Simulation summary

We ran r²SCAN+D3(BJ)-ATM on neutral Sc_i in Ba1 O12 Sc2 Se4 [P-1, #2] (pure-element reservoirs, 38-atom supercell) (remark: doubtful: it includes the strain energy of another functional's geometry) and found that its formation energy E_f is -3.0 eV.
When Ge2 Ru3 Sc3 Si1 [P-62m, #189] is calculated with WC (remark: doubtful: it includes the strain energy of another functional's geometry), the ΔEf is -0.9 eV atom⁻¹.
We ran HISS on TaMn4Al3 [P4/mmm] and found that its total magnetic moment per atom is 1.6 Bohr magnetons per atom.
We ran HSE12s on a (001) slab of AuAlS2 (gold aluminum sulfide) [C2/c, #15] (5.8 Å thick film) and found that its E_vac − E_CBM is 3.5 eV.
When Sr_Gd in gadolinium nickelate (GdNiO3) [R-3c, #167] (1 in every 8 substituted) is calculated with GGA-PBEsol, the ΔE_sub is 2.4 eV.
We ran GGA-PBEsol on MgLa2Au3Ga4 [P-4m2] and found that its density of electronic states g(E) within roughly 0.4 eV on either side of the Fermi level is 0.517 states/eV per atom.
When a (110) slab of Sc3AuIn2 intermetallic [P4/mmm, #123] (9.4 Å thick film) is calculated with HSE (remark: doubtful), the density of electronic states g(E) within roughly 0.2 eV on either side of the Fermi level is 0.613 states/eV per atom.
We ran HSE on neutral Na_i in Cs2NaWF6 (cesium sodium tungsten fluoride) [Fm-3m, #225] (30-atom simulation cell) (remark: doubtful: the average over energy may be far from the value at the Fermi level itself, and can even change the other way) and found that its density of electronic states g(E) within roughly 0.4 eV on either side of the Fermi level is 0.287 states/eV per atom.
When Sb_Mo in TiV2MoN4 (titanium vanadium molybdenum nitride) [P3m1, #156] (1 in every 4 substituted) is calculated with r²SCAN, the density of electronic states g(E) within roughly 0.4 eV on either side of the Fermi level is 0.422 states/eV per atom.
We ran GGA-PBEsol on Br1 Cl2 Li1 Mg1(010) surface [P2_1/m, #11] (9.4 Å thick film) and found that its E_vac − E_CBM is 2.4 eV.
We ran vdW-DF2 on F3 O1 W1 [Cmcm, #63] and found that its density of electronic states g(E) within roughly 0.2 eV on either side of the Fermi level is 0.825 states/eV per atom.
When Mo_Al in γ-titanium aluminide (1 in every 16 substituted) is calculated with GGA-PBEsol, the density of electronic states g(E) within roughly 0.4 eV on either side of the Fermi level is 0.867 states/eV per atom.